Calculated properties

Calculations on the 193Ir Mössbauer spectrum of K2IrBr6 in Fm-3m with r2SCAN+rVV10 yield an Ir isomer shift relative to Ir metal of -1.20 mm/s and a QS(Ir) of 0.00 mm/s.
Calculations on the 193Ir Mössbauer spectrum of MgNbNiIr in F-43m with DFT (r2SCAN) yield an Ir isomer shift relative to Ir metal of 1.73 mm/s.